Calculations on PbGeBr₄ [C2/m] with rVV10 yield an average volume per atom of 33 A^3/atom.